First-principles data

A surface Mo atom (bonded to H and 10 Mo, and to N of the adsorbate; 0.1 Å above the adsorbate-free surface's top heavy atom) beside the adsorbed product of the step N2H4 → NHNH2* + H* (N2H4 dissociates at a bond to H) on bare Mo(110) slab (areal coverage of 0.89 per square nanometer) was studied in r2SCAN on r2SCAN+rVV10 geometries (remark: the product may have lower forms), where its ground-state QTAIM charge of Mo equals 0.37 e and its final-state partial charge on Mo from Bader analysis, including the charge of the core hole equals -0.07 e.